OH/Si(100)-(2×1)-F (one F bonded to each dimer atom), coverage 0.85 per nm², reacted: its O on 2 Si, inserted into a surface bond, and in the surface 1 Si-Si bond opened
functional: r2SCAN+rVV10
remark: not checked against measurements; electrons probably enter the slab's conduction band, so it's sensitive to the cell and method; other products may be lower
reactive chemisorption energy, gas-phase reference (negative = exothermic): -3.33 eV

Ti(NEtMe)4 adsorbed on α-cristobalite SiO2(101) with 4.9 single silanols per nm², coverage 0.61 per nm², reacted: TiC12H33N4 (with H from the surface, on O)
functional: r2SCAN+rVV10
remark: this method missed its lab check; other products may be lower
reactive chemisorption energy, gas-phase reference (negative = exothermic): -1.99 eV